Crystal & System & Method & Remark & Result \\
\hline
wurtzite Al$_{0.67}$Sc$_{0.33}$N(0001) film sandwiched between Ti-terminated TiN(111) electrodes under short-circuit conditions & 8 cation planes thick, ordered alloy with zigzag chains of the rarer cation, rock-salt TiN strained to fit the film, abrupt single-domain model, polarized from bottom to top, with one N vacancy in the layer of cation plane 4 from the bottom, one per 55 Å², neutral cell & PBEsol on r2SCAN+rVV10 geometries & not checked against measurements; the electrode is strained by up to 5.6% & energy of vacancy formation (uncorrected, N$_2$ reservoir at 0 K) 4.41 eV \\
(0001)-oriented wurtzite Al$_{0.67}$Sc$_{0.33}$N between shorted (110)-oriented molybdenum electrodes & 8 cation planes thick, ordered alloy with zigzag chains of the rarer cation, bcc Mo strained to fit the film, abrupt single-domain model, polarized from bottom to top, with one N vacancy in the layer of cation plane 2 from the bottom, one per 83 Å², neutral cell & PBEsol with a finer k-mesh on r2SCAN+rVV10 geometries & not checked against measurements & energy of vacancy formation (uncorrected, N$_2$ reservoir at 0 K) 3.96 eV \\
a shorted capacitor of wurtzite AlN (0001) between W(110) electrodes & 8 cation planes thick, bcc W strained to fit the film, abrupt single-domain model, polarized from bottom to top, with one N vacancy in the layer of cation plane 5 from the bottom, one per 42 Å², neutral cell & PBEsol on r2SCAN+rVV10 geometries & not checked against measurements & energy of vacancy formation (uncorrected, N$_2$ reservoir at 0 K) 5.35 eV \\
a shorted capacitor of polar (Pca21) Hf0.5Zr0.5O2 (111) between Ir(111) electrodes & 6 cation planes thick, ordered alloy, fcc Ir strained to fit the film, abrupt single-domain model, polarization counted from cubic fluorite, polarized from bottom to top, with one O vacancy just under cation plane 2 from the bottom (by its place in the cubic fluorite), on a site that is threefold in the bulk, one per 45 Å², neutral cell & r2SCAN+rVV10 & not checked against measurements; includes a local reversal of the film's polarization; the defect may be spread over several sites & energy of vacancy formation (uncorrected, O$_2$ reservoir at 0 K) 4.72 eV \\